Computed values

1. BiAs in #160, neutral B_i, 32-atom cell, As-rich: DFT (LDA) (remark: doubtful: it includes the strain energy of another functional's geometry) E_form 2.56 eV
2. CdCaO2 in #123, neutral V_O (next to 4 Ca and 2 Cd), 32-atom cell, from the pure elements: MACE-MPA-0+D3(BJ) (machine-learned potential) E_form 5.22 eV
3. GeSi2 in #8, neutral V_Si (site 3 of 8), 24-atom cell, Si-rich: DFT (LDA) (remark: doubtful) E_form 2.47 eV
4. L12 MnNi3 in Pm-3m, neutral Mn vacancy, 32-atom cell, Mn-rich: DFT-PBE E_form 2.22 eV
5. Al2GaN3 in #71, neutral V_N (site 2 of 2), 30-atom cell, from the pure elements: DFT-PBE E_form 4.18 eV
6. Ga2Al2N3As in P3m1, neutral As vacancy, 32-atom cell, from the pure elements: PET-OMat-S (machine-learned potential) E_form -1.29 eV
7. VWS4 in #187, neutral v_W, 24-atom cell, from the pure elements: PBE+D3(BJ) E_form 6.44 eV
8. CoNiB2 in Amm2, neutral Ni vacancy, 24-atom cell, from the pure elements: DFT-PBEsol E_form 2.05 eV
9. BiNaAsBr in #160, neutral V_Br, 28-atom cell, from the pure elements: PBE+D3(BJ) (remark: doubtful) E_form 3.10 eV
10. TiHfGe2O8 in #71, neutral V_O (next to 2 Ge and 1 Ti), 36-atom cell, from the pure elements: DFT-PBEsol E_form 4.45 eV
11. GaGeTe, neutral V_Ga in a sheet, 24-atom cell, from the pure elements: DFT-PBE E_form 1.83 eV
12. Al3Th in #194, neutral Th_Al, 24-atom cell, Th-rich: DFT-PBEsol E_form 1.46 eV
13. RuIr in P-6m2, neutral Ir vacancy, 36-atom cell, Ru-rich: MACE-MPA-0 (machine-learned potential) E_form 2.40 eV
14. Zr4HfN5 in #12, neutral V_Zr (site 1 of 2), 30-atom cell, from the pure elements: DFT-PBE E_form 2.39 eV
15. SnGe5Si2 in P3m1, neutral Ge vacancy (next to 4 Si), 32-atom cell, from the pure elements: DFT-PBEsol E_form 2.34 eV
16. SrSe2 in #140, neutral V_Sr, 24-atom cell, Se-rich: DFT (LDA) E_form 1.06 eV